compound, symmetry, theory, net magnetic moment μ [μB per atom]
CuFe2(AsO4)2(OH)2, #2, r²SCAN+U, 0.0
Gd2SeCl4, #15, DFT (r2SCAN), 0.0
CdVI4, #12, r²SCAN+U+rVV10, 0.0
GdHfN2, R-3m, DFT (r2SCAN), 0.0